| crystal | symmetry | functional | result |
|---|---|---|---|
| PbLuAsI2 | P-6m2, no. 187 | optB88-vdW | formation energy from the elements -0.67 eV per atom |
| ZnSnS2 | R3m, no. 160 | GLLB-SC | theoretical direct gap E_g,dir 2.118 eV |